First-principles data

1. cubic LaNiBi [F-43m, no. 216]: PBEsol average volume per atom 24.3 Å3/atom
2. rhombohedral Ba2SrV2O8 [R-3m, no. 166]: HSE06 volumetric mass density 4.890 g/cc, avg. NN distance r_NN 1.898 Å, a 5.766 Å, c lattice constant 20.95 Å, average distance from Ba to its 6 nearest neighbors 2.812 Å, average distance from Sr to its 6 nearest neighbors 2.661 Å
3. tetragonal Co5Pt2Pd [I4/mmm, no. 139], iron incorporated on the cobalt sublattice (next to 6 Co, 2 Pd and 4 Pt), substituted fraction x = 1/20: PBEsol N(E) within ~0.4 eV of E_F 1.141 states/eV per atom, near-E_F spin polarization -59.45 %, net spin magnetisation per cell 41.35 μB, largest single-site spin moment (m_max) 2.891 μB
4. monoclinic PtGeSb [P21/c, no. 14]: PET-OMat-S (machine-learned potential) average volume per atom 21.1 Å3/atom
5. tetragonal AuGeP2 [I-42d, no. 122]: PET-OMat-S (machine-learned potential) formation energy -0.02 eV per atom
6. BeAg2SnS4 [I-4]: LDA hole effective mass (harmonic mean over directions) 0.441 m0
7. scheelite-type YVO4, silver incorporated on the yttrium sublattice, substituted fraction x = 1/4: optB88-vdW (remark: doubtful: it includes the strain energy of another functional's geometry) ΔE_sub 11.98 eV
8. orthorhombic Cu21Si2Ge [Immm, no. 71]: vdW-DF2 (remark: doubtful: it includes the strain energy of another functional's geometry) Cu7Si–Cu7Ge mixing energy (Fm-3m endmembers as reference) -0.535 meV atom⁻¹